DFT results

At the DFT (r2SCAN) level, an O atom (bonded to 1 In, 1 Ga and 1 Zn; 3.83 Å from the defect) at interstitial H (charge -1; as a hydroxyl; nearest metals Ga at 2.3 Å, Ga at 2.4 Å, Ga at 3.0 Å, Ga at 3.0 Å and Ga at 3.1 Å) in amorphous InGaZnO4 of low density (5.53 g/cm³) (remark: not checked against measurements; a learned potential made the glass; metals trap two of the electrons, and in HSE06 such forms are almost never as stable as charge +1; includes a lasting rearrangement of the glass; without the cell's charged background, about 0.2 eV higher per unit of positive charge; with the core hole its sign may differ) shows an initial-state O 1s binding-energy shift (relative to its element's mean in the defect-free film) of 0.13 eV and an initial-state O 1s binding-energy shift (relative to the same atom without the defect) of 0.36 eV.
At the hybrid DFT (HSE06) level, a pair made of an As-for-Si substitution and a F-for-O substitution in quartz (O₂Si) [P3₂21, #154] (charge -1, spin 1/2, about C1 symmetry, nucleus: O with 2 Si at 1.61 Å, 3.53 Å from the atom with the most spin) (remark: this charge is never the stable one) shows a principal ¹⁷O hyperfine value (smallest in size) of -3.66 MHz, a principal ¹⁷O hyperfine value (middle in size) of -3.70 MHz, a principal ¹⁷O hyperfine value (largest in size) of -7.21 MHz and a core-polarization part of the isotropic ¹⁷O hyperfine coupling of 0.73 MHz.
At the r2SCAN on r2SCAN+rVV10 geometries level, an O atom (bonded to 3 Ru of the surface; one of 2 alike) of reacted O2 (split into 2 × O (on Ru)) on clean (0001) surface of ruthenium (adsorbed at a surface density of 0.99 × 10¹⁴ per cm²) (remark: other products may be lower) shows a Bader charge of O (ground state) of -0.83 e, a Bader charge of O (with the core hole, counting its charge) of -0.64 e and an adsorbate's gain of Bader electrons with the core hole (which overstates the charge transfer) of 0.82.
At the hybrid DFT (HSE06) level, migration of the B interstitial in ferroelectric orthorhombic HfO₂ (path: the lowest for long-range travel along one line, charge +3) (remark: not checked against measurements) shows a migration barrier of 0.71 eV.
According to HISS, a W interstitial in wurtzite GaN (total magnetic moment 1 μB for q = +3 and 2 μB for q = +2, metastable configuration at q = +2) (remark: such values missed their lab check) has an emission width at 0 K (electron capture at charge +3) of 0.33 eV and an emission width at 0 K (hole capture at charge +2) of 0.37 eV.